Simulation summary

| crystal | symmetry | theory | computed smallest direct gap [eV] |
|---|---|---|---|
| La2PtO2 | I4/mmm | hybrid DFT (HSE06) | 1.511 |